DFT results

1. a-B26Si11.7O62.3: r2SCAN+rVV10 (remark: a learned potential made the glass) density 1.945 g/cm^3, tensile modulus 25.6 GPa, cation coordination number (mean) 3.30, average nearest-neighbor bond length 1.460 angstrom, formation energy per atom (E_form) -2.67 eV atom⁻¹
2. amorphous Hf54Al30Si16 oxide: r2SCAN+rVV10 (remark: a learned potential made the glass) density 6.628 g/cm^3, tensile modulus 135 GPa, cation coordination number (mean) 5.47, average nearest-neighbor bond length 1.973 angstrom, formation energy per atom (E_form) -3.44 eV atom⁻¹